Within optB88-vdW, a neutral Ag-on-Au antisite (next to 1 Ag and 7 In) in Au3Ag2In4 [P3m1] (36-atom cell, from the pure elements) (remark: doubtful: it includes the strain energy of another functional's geometry) is found to have a formation energy of 0.7 eV. A neutral tellurium vacancy (site 2 of 5) in Zn$_{8}$SeTe$_{7}$ [Cm, No. 8] (32-atom cell, chemical potentials of the pure elements) was studied in DFT (r2SCAN), where its formation energy equals 3.3 eV. Within r²SCAN+D4, a neutral arsenic-on-copper antisite defect in BaCuBiAs [P4/nmm, No. 129] (32-atom cell, chemical potentials of the pure elements) is found to have a formation energy of 0.7 eV. A neutral carbon vacancy in LaV$_{2}$Si$_{2}$C [P4/mmm, No. 123] (24-atom cell, chemical potentials of the pure elements) was studied in DFT (r2SCAN), where its formation energy equals 1.1 eV. Within DFT (r2SCAN), a neutral palladium-on-phosphorus antisite defect in CrPt$_{4}$PdP [P4/mmm, No. 123] (28-atom cell, chemical potentials of the pure elements) is found to have a formation energy of 3.1 eV. Within r²SCAN-L, a neutral Ca vacancy in CaRuCoSi2 [I-4m2] (25-atom cell, from the pure elements) (remark: doubtful: it includes the strain energy of another functional's geometry) is found to have a formation energy of 3.5 eV. A neutral As-on-Ga antisite (site 1 of 2) in In3Ga2AlAs6 [Pm] (24-atom cell, from the pure elements) was studied in rev-vdW-DF2 (remark: doubtful: it includes the strain energy of another functional's geometry), where its formation energy equals 1.7 eV. A neutral palladium vacancy (site 4 of 5) in NbPd$_{14}$Zn [P4/mmm, No. 123] (32-atom cell, chemical potentials of the pure elements) was studied in r²SCAN+D3(BJ)-ATM, where its formation energy equals 1.3 eV. Within BEEF-vdW, a neutral scandium-on-indium antisite defect (site 2 of 2) in Sc$_{12}$TiIn$_{3}$ [P4/mmm, No. 123] (32-atom cell, chemical potentials of the pure elements) (remark: doubtful: it includes the strain energy of another functional's geometry) is found to have a formation energy of 1.4 eV. A neutral silicon vacancy in PtNi$_{3}$GeSi$_{3}$ [R3, No. 146] (32-atom cell, chemical potentials of the pure elements) was studied in MACE-MPA-0 (machine-learned potential), where its formation energy equals -0.2 eV. Within hybrid DFT (HSE06), a neutral platinum-on-arsenic antisite defect (site 3 of 3) in La$_{2}$MnPt$_{3}$As$_{4}$ [P-4m2, No. 115] (30-atom cell, chemical potentials of the pure elements) (remark: not the ground state; doubtful: it includes the strain energy of another functional's geometry) is found to have a formation energy of 1.1 eV. Within N12, a neutral tin vacancy in PdCuSn$_{4}$ [Fmmm, No. 69] (24-atom cell, chemical potentials of the pure elements) (remark: doubtful: it includes the strain energy of another functional's geometry) is found to have a formation energy of 1.2 eV.